First-principles data

## hexagonal Zr4W3Mo3Re2 (P-6m2), (21-30) surface plane
r2SCAN results
γ_surf: 2.98 J/m²

## K3SbO3 (P213), (110) surface
r2SCAN+rVV10 results
γ_surf: 0.43 J/m²